First-principles data

1. (116)-oriented Ca$_{2}$Pt$_{7}$InAs$_{3}$ surface in I$\bar{4}$m2: RPBE (remark: on (116), next to Ca and Pt) barrier to splitting adsorbed O2 in RPBE 0.431 eV, energy of O2's fragments side by side in RPBE -2.29 eV
2. PdTe$_{7}$Se$_{32}$ in P1: r²SCAN+rVV10 volume 31.3 Å³ per atom